Computed values

Crystal; System; Theory; Remark; Shift of the top interface's electron barrier from the stoichiometric interface's [eV]
MFM capacitor at V = 0 (film: Pca21 Hf0.5Zr0.5O2 (001), both electrodes: W (110)); 8 cation planes thick, ordered alloy, bcc W strained to fit the film, abrupt single-domain model, polarization counted from cubic fluorite, with Mg in place of all the outermost cations and 1 O removed for each outermost cation at its top interface, polarized away from the top interface; r²SCAN+rVV10; "not checked against measurements; the film became distorted at an interface"; 1.13
a shorted capacitor of polar (Pca21) Hf0.5Zr0.5O2 (111) between Ru(0001) electrodes; 6 cation planes thick, ordered alloy, hcp Ru strained to fit the film, abrupt single-domain model, polarization counted from cubic fluorite, with V in place of all the outermost cations and 1/2 O added for each outermost cation at its top interface, polarized toward the top interface; LDA on r²SCAN+rVV10 geometries; "not checked against measurements; sensitive to spin; the film became distorted at an interface"; 0.63